Relaxed structures from a DFT study of H2O adsorbed on Si-terminated TaSi2(10-12) precovered with 11.8 O per nm²

They can include metastable forms and reference structures, such as a clean host or a free molecule. Learned potentials proposed many of the starting structures, and made any amorphous part.

A slab (O18Si60Ta27), relaxed in rev-vdW-DF2 with the first 45 atoms held:
105
Lattice="14.3049 0 0 -4.6427 10.6756 0 0 0 22.5" pbc="T T F"
Si 10.787 1.638 6
Si 6.519 2.264 6.038
Si -0.298 5.197 6
Si 9.74 5.822 6.038
Si 2.923 8.755 6
Si -1.344 9.381 6.038
Si 13.721 0.529 6.488
Si 2.636 4.087 6.488
Si 5.857 7.646 6.488
Ta 8.317 0.564 6.88
Si 4.068 1.101 6.86
Ta 11.538 4.123 6.88
Si 7.289 4.66 6.86
Ta 0.454 7.681 6.88
Si 10.509 8.218 6.86
Ta 0.257 3.004 7.31
Ta 3.478 6.563 7.31
Ta 6.698 10.121 7.31
Ta 1.67 0.107 7.74
Ta 4.891 3.665 7.74
Ta 8.112 7.224 7.74
Si 9.069 3.049 7.759
Si -2.015 6.607 7.759
Si 1.205 10.166 7.759
Si 12.182 1.921 8.132
Si 1.098 5.48 8.132
Si 4.319 9.038 8.132
Si 6.761 2.045 8.581
Si 2.493 2.671 8.62
Si 9.981 5.604 8.581
Si 5.714 6.229 8.62
Si -1.103 9.162 8.581
Si 8.935 9.788 8.62
Si 9.695 0.936 9.069
Si -1.389 4.494 9.069
Si 1.831 8.053 9.069
Si 0.042 1.508 9.442
Si 3.263 5.067 9.442
Si 6.483 8.625 9.442
Ta 4.291 0.971 9.461
Ta 7.512 4.53 9.461
Ta 10.733 8.088 9.461
Ta 10.536 3.411 9.891
Ta -0.548 6.97 9.891
Ta 2.672 10.528 9.891
Si 5.019 3.437 10.276
Ta 0.838 4.085 10.344
Si 8.253 6.993 10.271
Si -2.816 10.565 10.282
Ta 11.932 0.525 10.443
Ta 4.072 7.665 10.445
Si 8.207 2.32 10.731
Si 11.422 5.885 10.724
Si 0.351 9.435 10.718
Si 5.956 6.009 11.136
Si 9.2 9.575 11.143
Si 2.712 2.458 11.169
Si 12.775 3.102 11.276
Si 1.647 6.593 11.262
Si 4.886 10.204 11.341
Si 5.68 1.279 11.589
Si -2.19 8.381 11.648
Si 8.88 4.803 11.651
Ta 0.349 1.379 11.945
Ta 6.78 8.467 11.939
Ta 3.484 4.867 11.965
Si 10.343 2.031 12.093
Si -0.83 5.56 12.111
Si 2.402 9.154 12.181
Ta 6.446 3.778 12.334
Ta 9.698 7.327 12.328
Ta 3.284 0.214 12.355
Ta 11.069 4.557 12.949
Ta 0.006 8.082 12.93
Ta 7.875 1.018 12.965
Si 12.482 0.292 13.328
Si 4.597 7.321 13.264
O 1.461 0.213 13.373
O 4.664 3.714 13.381
O 7.892 7.321 13.368
Si 1.693 3.736 13.714
Si 6.748 6.112 13.693
Si 9.975 9.688 13.71
O 0.32 2.743 13.765
O 3.422 6.214 13.805
Si 3.725 2.396 13.898
Si 1.698 6.446 13.943
O 6.678 9.825 13.853
Si 4.982 9.948 13.887
O -0.177 9.959 13.938
Si 12.888 3.022 13.951
O 10.759 6.391 14.027
O 7.446 2.808 14.051
Si 5.578 0.505 14.173
Si 8.38 4.146 14.242
Si -2.668 7.753 14.232
O 12.44 1.504 14.476
O 4.487 8.498 14.463
O 8.994 0.545 14.635
O 9.915 3.991 14.605
O -1.138 7.607 14.622
O 1.327 5.009 14.725
O 4.752 1.685 15.028
O 7.534 5.349 14.995
O -3.53 8.93 15.007

A slab (O18Si60Ta27), relaxed in rev-vdW-DF2 with the first 45 atoms held:
105
Lattice="14.3049 0 0 -4.6427 10.6756 0 0 0 22.5" pbc="T T F"
Si 10.787 1.638 6
Si 6.519 2.264 6.038
Si -0.298 5.197 6
Si 9.74 5.822 6.038
Si 2.923 8.755 6
Si -1.344 9.381 6.038
Si 13.721 0.529 6.488
Si 2.636 4.087 6.488
Si 5.857 7.646 6.488
Ta 8.317 0.564 6.88
Si 4.068 1.101 6.86
Ta 11.538 4.123 6.88
Si 7.289 4.66 6.86
Ta 0.454 7.681 6.88
Si 10.509 8.218 6.86
Ta 0.257 3.004 7.31
Ta 3.478 6.563 7.31
Ta 6.698 10.121 7.31
Ta 1.67 0.107 7.74
Ta 4.891 3.665 7.74
Ta 8.112 7.224 7.74
Si 9.069 3.049 7.759
Si -2.015 6.607 7.759
Si 1.205 10.166 7.759
Si 12.182 1.921 8.132
Si 1.098 5.48 8.132
Si 4.319 9.038 8.132
Si 6.761 2.045 8.581
Si 2.493 2.671 8.62
Si 9.981 5.604 8.581
Si 5.714 6.229 8.62
Si -1.103 9.162 8.581
Si 8.935 9.788 8.62
Si 9.695 0.936 9.069
Si -1.389 4.494 9.069
Si 1.831 8.053 9.069
Si 0.042 1.508 9.442
Si 3.263 5.067 9.442
Si 6.483 8.625 9.442
Ta 4.291 0.971 9.461
Ta 7.512 4.53 9.461
Ta 10.733 8.088 9.461
Ta 10.536 3.411 9.891
Ta -0.548 6.97 9.891
Ta 2.672 10.528 9.891
Si 5.055 3.463 10.301
Si 8.225 6.988 10.305
Ta 4.063 7.62 10.316
Si -2.827 10.553 10.278
Ta 0.852 4.042 10.392
Ta 11.968 0.524 10.5
Si 8.21 2.316 10.709
Si 11.422 5.875 10.661
Si 0.359 9.44 10.709
Si 2.78 2.487 11.194
Si 1.704 6.643 11.202
Si 9.247 9.562 11.216
Si 12.723 3.077 11.282
Si 5.926 6.025 11.253
Si 4.844 10.122 11.293
Si 5.689 1.246 11.648
Si 8.935 4.862 11.57
Si -2.185 8.382 11.604
Ta 0.358 1.393 11.959
Ta 3.561 4.962 11.977
Si 10.286 2.088 12.078
Si -0.701 5.563 12.122
Ta 6.661 8.454 12.065
Si 2.489 9.038 12.072
Ta 3.29 0.207 12.307
Ta 9.764 7.269 12.315
Ta 6.6 3.752 12.375
Ta 11.158 4.583 12.904
Ta 0.023 8.117 12.863
Ta 7.899 0.993 12.98
Si 1.122 4.029 13.226
Si 12.284 0.021 13.337
O 4.77 3.756 13.372
O 7.97 7.254 13.416
O 1.525 0.23 13.48
Si -4.078 9.557 13.602
O 3.522 6.346 13.73
Si 1.744 6.351 13.691
Si -2.324 7.088 13.73
Si 3.697 2.514 13.752
O 0.038 2.705 13.758
Si 5.127 9.759 13.824
Si 12.665 2.736 13.853
O 7.798 2.846 13.941
Si 4.895 7.309 13.941
Si 7.189 5.87 13.999
O -0.333 9.802 14.058
Si 5.2 0.502 14.207
O 2.356 3.346 14.179
Si 8.996 4.01 14.165
O 8.816 9.957 14.301
O 9.366 0.556 14.359
O 12.089 1.321 14.391
O -3.498 8.233 14.412
O 6.739 0.369 14.56
O 12.154 4.043 14.63
O 4.432 8.633 14.829
O 5.89 6.384 14.865
O 4.422 1.707 15.024
O 8.248 5.171 15.076

A slab (O18Si60Ta27), relaxed in rev-vdW-DF2 with the first 45 atoms held:
105
Lattice="14.3049 0 0 -4.6427 10.6756 0 0 0 22.5" pbc="T T F"
Si 10.787 1.638 6
Si 6.519 2.264 6.038
Si -0.298 5.197 6
Si 9.74 5.822 6.038
Si 2.923 8.755 6
Si -1.344 9.381 6.038
Si 13.721 0.529 6.488
Si 2.636 4.087 6.488
Si 5.857 7.646 6.488
Ta 8.317 0.564 6.88
Si 4.068 1.101 6.86
Ta 11.538 4.123 6.88
Si 7.289 4.66 6.86
Ta 0.454 7.681 6.88
Si 10.509 8.218 6.86
Ta 0.257 3.004 7.31
Ta 3.478 6.563 7.31
Ta 6.698 10.121 7.31
Ta 1.67 0.107 7.74
Ta 4.891 3.665 7.74
Ta 8.112 7.224 7.74
Si 9.069 3.049 7.759
Si -2.015 6.607 7.759
Si 1.205 10.166 7.759
Si 12.182 1.921 8.132
Si 1.098 5.48 8.132
Si 4.319 9.038 8.132
Si 6.761 2.045 8.581
Si 2.493 2.671 8.62
Si 9.981 5.604 8.581
Si 5.714 6.229 8.62
Si -1.103 9.162 8.581
Si 8.935 9.788 8.62
Si 9.695 0.936 9.069
Si -1.389 4.494 9.069
Si 1.831 8.053 9.069
Si 0.042 1.508 9.442
Si 3.263 5.067 9.442
Si 6.483 8.625 9.442
Ta 4.291 0.971 9.461
Ta 7.512 4.53 9.461
Ta 10.733 8.088 9.461
Ta 10.536 3.411 9.891
Ta -0.548 6.97 9.891
Ta 2.672 10.528 9.891
Ta 11.917 0.495 10.312
Si 5.029 3.432 10.283
Ta 0.846 4.079 10.309
Si 8.258 6.994 10.313
Ta 4.058 7.626 10.346
Si -2.83 10.552 10.302
Si 8.161 2.308 10.701
Si 11.43 5.898 10.734
Si 0.341 9.439 10.713
Si 2.699 2.464 11.198
Si 12.813 3.077 11.196
Si 5.933 6.02 11.187
Si 9.18 9.586 11.194
Si 1.69 6.576 11.325
Si 4.827 10.116 11.312
Si 5.655 1.243 11.617
Si -2.199 8.392 11.642
Si 8.904 4.823 11.675
Ta 0.336 1.345 12.015
Ta 3.531 4.858 11.961
Ta 6.727 8.44 11.97
Si 10.273 2.036 12.084
Si -0.783 5.554 12.126
Si 2.44 9.152 12.079
Ta 6.497 3.767 12.348
Ta 3.295 0.212 12.359
Ta 9.721 7.334 12.408
Si 11.911 0.476 12.82
Ta 7.865 0.972 12.934
Ta 11.129 4.483 12.913
Ta 0.061 8.086 12.904
O 4.737 3.695 13.396
O 7.879 7.302 13.418
O 1.464 0.194 13.484
O 0.506 2.827 13.709
Si -1.219 2.937 13.738
Si 4.952 7.272 13.732
O 13.12 1.157 13.766
Si 1.895 3.76 13.787
O 3.605 6.273 13.805
O 6.62 9.958 13.822
Si 3.796 2.372 13.91
Si 6.896 5.996 13.861
Si 1.9 6.319 13.887
Si -3.839 9.383 13.863
Si 4.911 9.875 13.946
O 7.524 2.775 14.028
O 10.941 6.341 13.979
O -0.23 9.915 13.954
Si 5.596 0.4 14.237
Si 8.541 4.046 14.231
Si -2.116 7.431 14.223
O 1.273 7.66 14.518
O 8.951 0.523 14.626
O 10.075 3.863 14.6
O 1.5 5.008 14.823
O 4.603 8.504 14.8
O 4.783 1.623 15.043
O -2.833 8.728 15.015
O 7.805 5.255 15.072

A slab (O18Si60Ta27), relaxed in rev-vdW-DF2 with the first 45 atoms held:
105
Lattice="14.3049 0 0 -4.6427 10.6756 0 0 0 22.5" pbc="T T F"
Si 10.787 1.638 6
Si 6.519 2.264 6.038
Si -0.298 5.197 6
Si 9.74 5.822 6.038
Si 2.923 8.755 6
Si -1.344 9.381 6.038
Si 13.721 0.529 6.488
Si 2.636 4.087 6.488
Si 5.857 7.646 6.488
Ta 8.317 0.564 6.88
Si 4.068 1.101 6.86
Ta 11.538 4.123 6.88
Si 7.289 4.66 6.86
Ta 0.454 7.681 6.88
Si 10.509 8.218 6.86
Ta 0.257 3.004 7.31
Ta 3.478 6.563 7.31
Ta 6.698 10.121 7.31
Ta 1.67 0.107 7.74
Ta 4.891 3.665 7.74
Ta 8.112 7.224 7.74
Si 9.069 3.049 7.759
Si -2.015 6.607 7.759
Si 1.205 10.166 7.759
Si 12.182 1.921 8.132
Si 1.098 5.48 8.132
Si 4.319 9.038 8.132
Si 6.761 2.045 8.581
Si 2.493 2.671 8.62
Si 9.981 5.604 8.581
Si 5.714 6.229 8.62
Si -1.103 9.162 8.581
Si 8.935 9.788 8.62
Si 9.695 0.936 9.069
Si -1.389 4.494 9.069
Si 1.831 8.053 9.069
Si 0.042 1.508 9.442
Si 3.263 5.067 9.442
Si 6.483 8.625 9.442
Ta 4.291 0.971 9.461
Ta 7.512 4.53 9.461
Ta 10.733 8.088 9.461
Ta 10.536 3.411 9.891
Ta -0.548 6.97 9.891
Ta 2.672 10.528 9.891
Ta 11.924 0.512 10.322
Si 5.041 3.431 10.279
Si 8.27 7.012 10.295
Si -2.837 10.55 10.326
Ta 0.842 4.064 10.409
Ta 4.08 7.631 10.385
Si 8.205 2.314 10.703
Si 11.435 5.864 10.711
Si 0.322 9.446 10.684
Si 2.744 2.436 11.152
Si 5.989 6.065 11.213
Si 1.689 6.622 11.21
Si 9.15 9.573 11.218
Si 4.922 10.211 11.181
Si 12.73 3.01 11.333
Si 5.662 1.299 11.616
Si 8.897 4.784 11.645
Si -2.165 8.389 11.637
Ta 0.257 1.279 12.016
Ta 3.563 4.892 11.984
Ta 6.79 8.538 11.971
Si 10.319 1.928 12.081
Si -0.764 5.54 12.057
Si 2.452 9.092 12.068
Ta 6.477 3.77 12.329
Ta 3.313 0.207 12.434
Ta 9.793 7.303 12.354
Ta 7.853 0.993 12.868
Ta 0.055 8.047 12.88
Ta 11.12 4.547 12.969
Si 1.309 3.912 13.183
Si 4.434 7.604 13.205
O 1.487 0.113 13.431
O 8.007 7.34 13.386
Si 3.505 2.636 13.516
O 4.751 3.809 13.474
Si 4.946 9.917 13.655
O 6.692 9.957 13.719
O 0.336 2.658 13.83
Si 6.945 6.097 13.753
O 3.337 6.38 13.767
Si 12.711 0.26 13.859
Si 12.945 2.815 13.936
Si 1.669 6.49 13.901
O -0.143 10 13.891
O 10.872 6.355 14.018
Si -4.013 9.442 13.972
O 7.498 2.662 14.056
Si 8.42 4.025 14.18
O 5.633 6.945 14.216
Si 1.542 9.956 14.199
Si -2.343 7.535 14.295
O 9.948 3.855 14.541
O -1.785 4.254 14.479
O 1.259 5.004 14.467
O -0.822 7.362 14.679
O 12.325 1.571 14.802
O 9.004 9.976 14.821
O 7.658 5.243 14.995
O -3.009 8.767 15.114

A slab (H2O19Si60Ta27), relaxed in rev-vdW-DF2 with the first 45 atoms held:
108
Lattice="14.3049 0 0 -4.6427 10.6756 0 0 0 22.5" pbc="T T F"
Si 10.787 1.638 6
Si 6.519 2.264 6.038
Si -0.298 5.197 6
Si 9.74 5.822 6.038
Si 2.923 8.755 6
Si -1.344 9.381 6.038
Si 13.721 0.529 6.488
Si 2.636 4.087 6.488
Si 5.857 7.646 6.488
Ta 8.317 0.564 6.88
Si 4.068 1.101 6.86
Ta 11.538 4.123 6.88
Si 7.289 4.66 6.86
Ta 0.454 7.681 6.88
Si 10.509 8.218 6.86
Ta 0.257 3.004 7.31
Ta 3.478 6.563 7.31
Ta 6.698 10.121 7.31
Ta 1.67 0.107 7.74
Ta 4.891 3.665 7.74
Ta 8.112 7.224 7.74
Si 9.069 3.049 7.759
Si -2.015 6.607 7.759
Si 1.205 10.166 7.759
Si 12.182 1.921 8.132
Si 1.098 5.48 8.132
Si 4.319 9.038 8.132
Si 6.761 2.045 8.581
Si 2.493 2.671 8.62
Si 9.981 5.604 8.581
Si 5.714 6.229 8.62
Si -1.103 9.162 8.581
Si 8.935 9.788 8.62
Si 9.695 0.936 9.069
Si -1.389 4.494 9.069
Si 1.831 8.053 9.069
Si 0.042 1.508 9.442
Si 3.263 5.067 9.442
Si 6.483 8.625 9.442
Ta 4.291 0.971 9.461
Ta 7.512 4.53 9.461
Ta 10.733 8.088 9.461
Ta 10.536 3.411 9.891
Ta -0.548 6.97 9.891
Ta 2.672 10.528 9.891
Ta 11.928 0.496 10.318
Si 5.035 3.43 10.282
Si 8.286 7.007 10.293
Si -2.832 10.549 10.323
Ta 0.842 4.084 10.417
Ta 4.092 7.642 10.414
Si 8.198 2.315 10.708
Si 11.44 5.857 10.707
Si 0.333 9.438 10.674
Si 2.744 2.451 11.163
Si 5.999 6.055 11.196
Si 1.68 6.647 11.225
Si 9.165 9.568 11.222
Si 12.736 2.99 11.335
Si 4.923 10.224 11.25
Si 5.681 1.294 11.613
Si -2.174 8.42 11.584
Si 8.897 4.783 11.655
Ta 0.27 1.264 12.03
Ta 3.559 4.894 11.995
Ta 6.823 8.518 11.956
Si 10.348 1.958 12.054
Si -0.769 5.57 12.08
Si 2.473 9.128 12.124
Ta 6.478 3.762 12.331
Ta 3.31 0.217 12.426
Ta 9.825 7.288 12.371
Ta 0.031 8.043 12.809
Ta 7.883 1.019 12.931
Ta 11.114 4.537 12.97
Si 1.289 3.968 13.19
Si 4.36 7.614 13.2
O 1.516 0.083 13.438
O 7.997 7.338 13.375
Si 3.504 2.647 13.535
O 4.755 3.819 13.486
Si 6.916 6.103 13.725
Si 5.056 9.841 13.682
O 0.368 2.661 13.815
O 3.223 6.411 13.758
O 6.763 9.923 13.78
Si 12.813 0.198 13.93
Si 12.967 2.771 13.934
O 11.019 6.393 13.928
O -0.199 9.95 13.881
Si -3.89 9.352 14.007
O 7.481 2.724 14.067
Si 8.426 4.068 14.205
Si 1.564 6.581 14.16
O 5.574 6.907 14.189
Si -2.024 7.467 14.205
Si 1.472 9.913 14.261
O -1.77 4.214 14.468
O 1.219 5.007 14.506
O 8.963 0.327 14.554
O 9.951 3.939 14.591
O 12.418 1.526 14.85
O 9.13 9.908 14.872
O 7.622 5.278 14.992
O -2.771 8.679 15.052
H 1.941 8.115 15.943
O 1.918 7.112 15.97
H 2.748 6.768 16.366

A slab (H2O19Si60Ta27), relaxed in rev-vdW-DF2 with the first 45 atoms held:
108
Lattice="14.3049 0 0 -4.6427 10.6756 0 0 0 22.5" pbc="T T F"
Si 10.787 1.638 6
Si 6.519 2.264 6.038
Si -0.298 5.197 6
Si 9.74 5.822 6.038
Si 2.923 8.755 6
Si -1.344 9.381 6.038
Si 13.721 0.529 6.488
Si 2.636 4.087 6.488
Si 5.857 7.646 6.488
Ta 8.317 0.564 6.88
Si 4.068 1.101 6.86
Ta 11.538 4.123 6.88
Si 7.289 4.66 6.86
Ta 0.454 7.681 6.88
Si 10.509 8.218 6.86
Ta 0.257 3.004 7.31
Ta 3.478 6.563 7.31
Ta 6.698 10.121 7.31
Ta 1.67 0.107 7.74
Ta 4.891 3.665 7.74
Ta 8.112 7.224 7.74
Si 9.069 3.049 7.759
Si -2.015 6.607 7.759
Si 1.205 10.166 7.759
Si 12.182 1.921 8.132
Si 1.098 5.48 8.132
Si 4.319 9.038 8.132
Si 6.761 2.045 8.581
Si 2.493 2.671 8.62
Si 9.981 5.604 8.581
Si 5.714 6.229 8.62
Si -1.103 9.162 8.581
Si 8.935 9.788 8.62
Si 9.695 0.936 9.069
Si -1.389 4.494 9.069
Si 1.831 8.053 9.069
Si 0.042 1.508 9.442
Si 3.263 5.067 9.442
Si 6.483 8.625 9.442
Ta 4.291 0.971 9.461
Ta 7.512 4.53 9.461
Ta 10.733 8.088 9.461
Ta 10.536 3.411 9.891
Ta -0.548 6.97 9.891
Ta 2.672 10.528 9.891
Ta 11.917 0.511 10.32
Si 5.048 3.44 10.285
Si 8.281 7.013 10.305
Si -2.869 10.545 10.283
Ta 4.08 7.625 10.385
Ta 0.864 4.083 10.477
Si 8.201 2.316 10.742
Si 11.44 5.868 10.716
Si 0.343 9.442 10.662
Si 2.774 2.471 11.167
Si 5.993 6.049 11.2
Si 1.668 6.65 11.217
Si 9.141 9.577 11.221
Si 4.913 10.216 11.205
Si 12.713 2.982 11.379
Si 5.663 1.276 11.604
Si -2.144 8.446 11.568
Si 8.904 4.8 11.657
Ta 0.266 1.255 12.035
Ta 3.576 4.973 11.965
Ta 6.785 8.545 11.97
Si 10.243 1.974 12.13
Si -0.78 5.613 12.082
Si 2.488 9.073 12.146
Ta 3.297 0.208 12.269
Ta 6.499 3.764 12.342
Ta 9.828 7.317 12.391
Ta 0.06 8.102 12.806
Ta 7.801 0.956 12.972
Ta 11.123 4.577 12.989
Si 4.398 7.625 13.202
Si 1.403 3.792 13.319
O 1.522 0.099 13.395
O 7.993 7.329 13.366
Si 3.535 2.595 13.542
O 4.717 3.775 13.484
O 3.259 6.405 13.736
Si 5.022 9.926 13.676
O 6.787 9.936 13.716
Si 6.918 6.097 13.764
Si 12.819 0.208 13.909
O 0.322 2.615 13.896
Si 12.935 2.782 13.948
O 11.044 6.445 13.956
Si 1.568 6.533 13.971
Si -3.875 9.395 14.01
O 7.505 2.763 14.069
Si -2.008 7.552 14.123
Si 8.428 4.101 14.237
O 5.581 6.915 14.21
Si 0.439 10.48 14.224
O 3.969 1.171 14.351
O 6.583 0.32 14.517
O -1.78 4.227 14.491
O 1.262 4.988 14.482
O 9.958 3.974 14.603
O 12.357 1.521 14.824
O 9.147 9.946 14.881
O 7.649 5.312 15.043
O -2.698 8.771 15.07
H -1.175 9.643 15.815
O -0.222 9.935 15.963
H 0.256 9.121 16.235

A slab (H2O19Si60Ta27), relaxed in rev-vdW-DF2 with the first 45 atoms held:
108
Lattice="14.3049 0 0 -4.6427 10.6756 0 0 0 22.5" pbc="T T F"
Si 10.787 1.638 6
Si 6.519 2.264 6.038
Si -0.298 5.197 6
Si 9.74 5.822 6.038
Si 2.923 8.755 6
Si -1.344 9.381 6.038
Si 13.721 0.529 6.488
Si 2.636 4.087 6.488
Si 5.857 7.646 6.488
Ta 8.317 0.564 6.88
Si 4.068 1.101 6.86
Ta 11.538 4.123 6.88
Si 7.289 4.66 6.86
Ta 0.454 7.681 6.88
Si 10.509 8.218 6.86
Ta 0.257 3.004 7.31
Ta 3.478 6.563 7.31
Ta 6.698 10.121 7.31
Ta 1.67 0.107 7.74
Ta 4.891 3.665 7.74
Ta 8.112 7.224 7.74
Si 9.069 3.049 7.759
Si -2.015 6.607 7.759
Si 1.205 10.166 7.759
Si 12.182 1.921 8.132
Si 1.098 5.48 8.132
Si 4.319 9.038 8.132
Si 6.761 2.045 8.581
Si 2.493 2.671 8.62
Si 9.981 5.604 8.581
Si 5.714 6.229 8.62
Si -1.103 9.162 8.581
Si 8.935 9.788 8.62
Si 9.695 0.936 9.069
Si -1.389 4.494 9.069
Si 1.831 8.053 9.069
Si 0.042 1.508 9.442
Si 3.263 5.067 9.442
Si 6.483 8.625 9.442
Ta 4.291 0.971 9.461
Ta 7.512 4.53 9.461
Ta 10.733 8.088 9.461
Ta 10.536 3.411 9.891
Ta -0.548 6.97 9.891
Ta 2.672 10.528 9.891
Si 5.052 3.442 10.281
Si 8.234 7 10.287
Ta 4.068 7.624 10.348
Si -2.824 10.567 10.282
Ta 11.925 0.524 10.389
Ta 0.839 4.097 10.484
Si 8.204 2.295 10.694
Si 11.423 5.882 10.685
Si 0.375 9.416 10.699
Si 2.764 2.452 11.132
Si 5.929 6.028 11.215
Si 9.184 9.605 11.151
Si 4.849 10.133 11.245
Si 12.721 3.088 11.254
Si 1.739 6.663 11.351
Si 5.705 1.302 11.559
Si 8.909 4.864 11.585
Si -2.183 8.377 11.653
Ta 0.318 1.377 12.023
Ta 3.597 4.829 12.024
Ta 6.724 8.464 11.99
Si 2.463 9.109 12.037
Si 10.225 2.047 12.152
Si -0.859 5.68 12.158
Ta 3.404 0.198 12.283
Ta 6.584 3.751 12.331
Ta 9.694 7.36 12.306
Ta 7.807 0.931 12.938
Ta 11.072 4.571 12.86
Ta 0.017 8.135 12.936
Si 12.109 0.546 13.11
Si 0.999 4.025 13.264
O 1.645 0.311 13.38
O 4.868 3.692 13.401
O 7.948 7.349 13.424
Si -4.093 9.722 13.581
Si 3.783 2.418 13.67
O 0.034 2.772 13.85
Si 12.56 2.769 13.822
O 2.535 3.522 13.758
Si 1.981 6.516 13.823
Si 5.012 7.269 13.809
O 6.529 9.954 13.799
O 13.576 0.065 13.854
O 7.744 2.83 13.933
Si 7.042 5.979 13.897
O 3.654 6.225 13.907
O 10.865 6.364 14.01
Si 4.819 9.997 13.98
Si -2.531 7.726 14.117
Si 8.889 4.03 14.179
O 1.059 5.285 14.393
O 1.494 7.917 14.439
Si 4.94 0.27 14.482
O 6.552 0.442 14.478
O -1.066 7.843 14.788
O 4.587 8.548 14.79
O -3.474 8.887 14.87
O 8.064 5.231 15.005
O 4.216 1.677 15.094
H -0.523 8.966 15.559
O 0.092 9.784 15.874
H 0.968 9.347 15.993

A slab (H2O19Si60Ta27), relaxed in rev-vdW-DF2 with the first 45 atoms held:
108
Lattice="14.3049 0 0 -4.6427 10.6756 0 0 0 22.5" pbc="T T F"
Si 10.787 1.638 6
Si 6.519 2.264 6.038
Si -0.298 5.197 6
Si 9.74 5.822 6.038
Si 2.923 8.755 6
Si -1.344 9.381 6.038
Si 13.721 0.529 6.488
Si 2.636 4.087 6.488
Si 5.857 7.646 6.488
Ta 8.317 0.564 6.88
Si 4.068 1.101 6.86
Ta 11.538 4.123 6.88
Si 7.289 4.66 6.86
Ta 0.454 7.681 6.88
Si 10.509 8.218 6.86
Ta 0.257 3.004 7.31
Ta 3.478 6.563 7.31
Ta 6.698 10.121 7.31
Ta 1.67 0.107 7.74
Ta 4.891 3.665 7.74
Ta 8.112 7.224 7.74
Si 9.069 3.049 7.759
Si -2.015 6.607 7.759
Si 1.205 10.166 7.759
Si 12.182 1.921 8.132
Si 1.098 5.48 8.132
Si 4.319 9.038 8.132
Si 6.761 2.045 8.581
Si 2.493 2.671 8.62
Si 9.981 5.604 8.581
Si 5.714 6.229 8.62
Si -1.103 9.162 8.581
Si 8.935 9.788 8.62
Si 9.695 0.936 9.069
Si -1.389 4.494 9.069
Si 1.831 8.053 9.069
Si 0.042 1.508 9.442
Si 3.263 5.067 9.442
Si 6.483 8.625 9.442
Ta 4.291 0.971 9.461
Ta 7.512 4.53 9.461
Ta 10.733 8.088 9.461
Ta 10.536 3.411 9.891
Ta -0.548 6.97 9.891
Ta 2.672 10.528 9.891
Ta 11.921 0.511 10.325
Si 5.036 3.433 10.277
Si 8.266 7.008 10.29
Si -2.832 10.549 10.325
Ta 0.842 4.079 10.416
Ta 4.078 7.627 10.385
Si 8.211 2.319 10.694
Si 11.446 5.849 10.699
Si 0.316 9.445 10.673
Si 2.749 2.446 11.156
Si 5.99 6.056 11.172
Si 1.687 6.63 11.222
Si 9.125 9.568 11.228
Si 4.924 10.226 11.21
Si 12.728 3 11.33
Si 5.658 1.318 11.609
Si 8.911 4.785 11.636
Si -2.148 8.4 11.638
Ta 0.259 1.275 12.012
Ta 3.572 4.892 11.993
Ta 6.765 8.484 12.013
Si 2.427 9.119 12.04
Si 10.321 1.94 12.093
Si -0.777 5.573 12.085
Ta 6.48 3.779 12.318
Ta 9.824 7.284 12.326
Ta 3.322 0.218 12.435
Ta 7.846 1.034 12.866
Ta 0.076 8.04 12.864
Ta 11.119 4.532 12.967
Si 1.289 3.934 13.136
Si 4.304 7.7 13.16
O 1.502 0.133 13.426
O 8.082 7.316 13.378
Si 3.514 2.645 13.527
O 4.759 3.826 13.481
Si 6.953 6.106 13.662
Si 4.918 9.976 13.701
O 0.354 2.655 13.803
O 3.333 6.43 13.832
O 6.68 9.933 13.75
Si 12.731 0.205 13.863
Si 12.956 2.767 13.921
O 11.012 6.392 13.931
O 5.718 7.166 13.948
Si -3.949 9.413 13.919
O -0.107 9.998 13.859
O 7.511 2.686 14.063
Si 1.672 6.533 14.128
Si 8.392 4.074 14.202
Si -2.134 7.518 14.246
Si 1.586 9.95 14.194
O 1.251 4.979 14.436
O -1.79 4.199 14.473
O 9.919 3.973 14.584
O 12.372 1.521 14.815
O 9.051 9.903 14.784
O -0.679 7.348 14.902
O 7.55 5.274 14.983
O -2.893 8.745 15.012
H 0.488 7.183 15.838
O 1.531 7.029 15.911
H 1.9 7.94 16.014
